DFT results

compound & space group & case & theory & remark & result \\
\hline
β-silicon nitride & - & $\mathrm{Mg_{Si}}$–$\mathrm{P_{Si}}$ complex, charge -1, C1 symmetry, atom: the defect's P, with 4 N as neighbours & DFT-r2SCAN & further local modes may be missing & ω$_E$ (stiffest axis, all other atoms clamped) 733 1/cm; Einstein-oscillator wavenumber ν̃_E for one atom vibrating along its second-stiffest axis in an otherwise rigid lattice 615 1/cm; single-atom vibrational frequency in the softest direction with all other atoms frozen 579 1/cm \\
alumina (Al$_2$O$_3$) & R$\bar{3}$c & corundum structure, uniaxial strain perpendicular to (0001), in-plane lattice parameters fixed & DFT-PBEsol & past the first instability in r2SCAN & tensile stress (true) at 15% extension 54.1 GPa; tensile stress (true) at 18% extension 59.5 GPa; tensile stress (true) at 19.3% extension 59.8 GPa; tensile stress (true) at 21% extension 59.2 GPa; tensile stress (true) at 24% extension 52.4 GPa \\